DFT results

| Crystal | Space group | Method | Result |
|---|---|---|---|
| Mg6S5Te | Cm | GW (G₀W₀@PBE) | calculated band gap 3.25 eV |
| hexagonal Sr₂CuGa₃ | P6̄m2 | PBEsol | electronic density of states near the Fermi level (within about 0.2 eV) 0.723 states/eV per atom; Hill shear modulus 24.30 GPa; VRH-averaged elastic modulus E 61.94 GPa; C11 97.75 GPa; C12 34.32 GPa; C13 34.90 GPa |